First-principles data

Cs2Nb2OSe5 (P21)
functional: r2SCAN+rVV10, at 0 K, by one route
spontaneous polarization Ps: 26.2 μC/cm2

Ti3Sn4Ge2F24 (C2)
functional: rev-vdW-DF2, at 0 K, by one route
spontaneous polarization Ps: 39.2 μC/cm2

NaMgBi (Cmc21)
functional: r2SCAN+rVV10, at 0 K, by one route
spontaneous polarization Ps: 15.1 μC/cm2

K2PbSnO3 (P21)
functional: r2SCAN, at 0 K, by one route
spontaneous polarization Ps: 4.5 μC/cm2

Ag2HgI4 (silver tetraiodomercurate) (Pmn21)
functional: r2SCAN, at 0 K, by one route
spontaneous polarization Ps: 1.9 μC/cm2

β-gallium oxyhydroxide (Pmn21)
functional: r2SCAN+D4, at 0 K, by one route
spontaneous polarization Ps: 33.5 μC/cm2

CuI7 (P1)
functional: r2SCAN+rVV10, at 0 K, by one route
spontaneous polarization Ps: 23.0 μC/cm2